DFT results

DFT (r2SCAN) predicts that RbScMgBr6 in P312 (remark: doubtful) has an average electron effective mass of 3.43 mₑ.
DFT (r2SCAN) predicts that ordered SrCaMgSbAs₀.₅P₀.₅ in Cm, #8 has an average electron effective mass of 0.32 mₑ.
hybrid DFT (HSE06) predicts that Ba1 Br1 Pb3 Sb1 Se2 in Immm, #71 has an average electron effective mass of 0.18 mₑ.
DFT (r2SCAN) gives ordered Zn₀.₂₅Mg₀.₇₅Se₀.₂₅Te₀.₂₅S₀.₅ in Pmm2, #25 an average electron effective mass of 0.25 mₑ.
DFT (PBEsol) gives Hg2 Mg1 S3 in Cmc2₁, #36 an average electron effective mass of 0.11 mₑ.
DFT (r2SCAN) gives Cl4 Li2 Mg1 in Cmmm, #65 an average electron effective mass of 0.41 mₑ.
SG4 gives Ge1 Mg2 O4 Zn1 in Pmm2, #25 an average electron effective mass of 0.38 mₑ.
hybrid DFT (HSE06) gives Al5As3Bi2 in R3m an average electron effective mass of 0.09 mₑ.